formula; symmetry; method; remark; average electron effective mass [m_0]
Ca5MgSe6; P-62m, no. 189; MS1; -; 0.33
Li2CuSbS4; Pc; DFT-PBEsol; -; 0.33
AgCoF4; Cmmm; TASK; "not the ground state; doubtful"; 3.47
BiCsI6InRb; F-43m, no. 216; DFT-r2SCAN; -; 0.10